Calculated properties

Formula; Case; Functional; Result
the reactant complex of the gas-phase protolysis NbF5 + CH3CH2OH → Nb(CH3CH2O)F4 + HF; singlet; ωB97X-D3(BJ); "H–F distance (bond formed in the reaction) 2.36 Å; Mayer bond order of the H–F bond formed in the reaction 0.00"
protonolysis reaction MoHF5(g) + H2(g) → MoH2F4(g) + HF(g); -; ωB97X-D3(BJ); "newly formed H–F bond distance in product 2 0.93 Å; H–F Mayer bond order in the second product (new bond) 0.97"
gas-phase silyl-transfer TS leading from the reactants MoOF4 and SiH2Cl2 to the products MoO(SiHCl2)F3 and HF; singlet reaction channel; ωB97X-V; "length of the developing hydrogen–fluorine bond 1.24 Å; BO_Mayer(H–F) of the forming bond 0.35"
activated complex in the gas-phase protolytic reaction between W(OH)F5 and H2O that yields W(OH)2F4 and HF; singlet reaction channel; ωB97X-D3(BJ); "length of the developing hydrogen–fluorine bond 1.08 Å; BO_Mayer(H–F) of the forming bond 0.59"